formula  system  theory  result
3C-SiC  $\mathrm{Ag_{C}}$ center  DD-RSH-CAM  distance from the Ag atom to its nearest neighbour, Si (charge +3) 2.33 Å; displacement of the Ag atom from the lattice site (charge +3) 0.02 Å; distance from the Ag atom to its nearest neighbour, Si (charge +2) 2.31 Å; displacement of the Ag atom from the lattice site (charge +2) 0.39 Å; distance from the Ag atom to its nearest neighbour, Si (charge +1) 2.32 Å; displacement of the Ag atom from the lattice site (charge +1) 0.46 Å
beta-MoSi$_2$  $\mathrm{Ag_{i}}$ center  DD-RSH-CAM  distance from the Ag atom to its nearest neighbour, Si (charge +1) 2.19 Å; distance from the Ag atom to its nearest neighbour, Si (charge -1) 2.22 Å